crystal	space group	method	remark	ΔH$_{mix}$ relative to Cs$_2$PbSnCl$_6$ (P4/mmm) and Cs$_2$PbSnI$_6$ (P4/mmm) [meV atom⁻¹]
Cl1 Cs2 I5 Pb1 Sn1	Pmmm	PET-OMat-S (machine-learned potential)	doubtful: the cell and its end members may not have kept one structure	28.95